Computed values

Calculations on Hf10CuSb5 (I422) with DFT-r2SCAN yield an average atomic basin volume of hafnium from Bader analysis of 17.3 Å³, an average atomic basin volume of copper from Bader analysis of 18.4 Å³ and an average atomic basin volume of antimony from Bader analysis of 28.2 Å³.

With DFT-r2SCAN, we obtain for NbMn2B4 (Immm) an average atomic basin volume of niobium from Bader analysis of 10.7 Å³, an average atomic basin volume of manganese from Bader analysis of 9.4 Å³ and an average atomic basin volume of boron from Bader analysis of 8.1 Å³.